monoclinic CoCu3Al5 (space group P2/m, #10), P = 6 GPa / PW91 / D(E) averaged from about 0.2 eV below to about 0.2 eV above E_F: 0.418 states/eV per atom
monoclinic NaNiTe2 (space group C2/c, #15) / WC / net magnetic moment μ: 0.08 μB/atom
tetragonal Pb2TiHfO6 (space group P4/mmm, #123) / DFT (r2SCAN) / calculated direct band gap: 1.994 eV
monoclinic SrCu2N2 (space group P2/m, #10), (010)-plane biaxial strain: +0.75% / DFT (PBEsol) / longest N bond length in the first coordination shell: 2.019 angstrom / ε_⊥ (normal to the (010) plane): -0.401 %